Compound & Case & Theory & Remark & log10[uptake rate on Rh(111) / uptake rate on SiO$_{2}$] at 250 °C & log10[uptake rate on Rh(111) / uptake rate on SiO$_{2}$] at 400 °C & log10[uptake rate on Rh(111) / uptake rate on SiO$_{2}$] at 550 °C \\
\hline
clean Rh(111) vs. amorphous SiO$_{2}$ with 4.1 OH/nm² & initial uptake of MoOCl4 with no inhibitor, precursor at 10 Pa & transition-state theory on rev-vdW-DF2//r2SCAN+rVV10 (no better than guessing on published processes) & this method missed its lab check on sticking probabilities; first steps on ideal surfaces, not a film's selectivity; one patch of a glass that a learned potential made; the slab has a lower form; this approach missed its lab check on selectivity; uptake on Rh(111) may be too high & 2.3 & 2.9 & 3.2 \\